At the r²SCAN level, an O atom (bonded to 2 In, 1 Ga and 1 Zn; 3.90 Å from the defect) at an O vacancy (charge +2; the missing O was bonded to 2 In and 2 Ga; nearest metals Ga at 2.0 Å, Ga at 2.3 Å, In at 2.5 Å, In at 2.5 Å and Ga at 3.0 Å) in a-InGaZnO4 (cooling rate 3 K/ps) (remark: such values missed their lab check; a learned potential made the glass) shows a ¹⁷O quadrupolar coupling constant C_Q of -3.38 MHz and an electric-field-gradient (EFG) asymmetry η of 0.57. According to HSE06 ΔSCF on r2SCAN+rVV10 geometries, an N atom (bonded to 2 H and C, and to Ge of the surface) of intact adsorbed aniline on bare Ge(100), with buckled dimers (p(2×2)) (coverage 0.78 per nm²) has a N 1s BE (vs. E_vac of the adsorbate-free surface, one-point calibration to experiment) of 405.89 eV. At the scalar-relativistic PBE0 level, the isolated neutral Sr–Zr diatomic system (CM-frame energies, classical scattering off the repulsive wall of the lowest electronic state found) (remark: not checked against measurements) shows a transport cross section at 100 eV of 5.01 Å², a transport cross section at 300 eV of 3.12 Å², a transport cross section at 1000 eV of 1.64 Å² and a transport cross section at 3000 eV of 0.848 Å². At the RPBE on rescaled PBEsol geometries level, a freestanding NW (wire axis ∥ [111], D = 0.44 nm) of Pt (Fm-3m, cubic) (7 atoms/cell, 300 K, I ∥ wire axis) (remark: not checked against measurements) shows a ballistic Landauer conductance at μ − EF = -0.2 eV of 2.34 G₀, a ballistic Landauer conductance at μ − EF = -0.1 eV of 2.68 G₀, a ballistic Landauer conductance at μ − EF = +0.1 eV of 1.91 G₀ and a ballistic Landauer conductance at μ − EF = +0.2 eV of 1.52 G₀.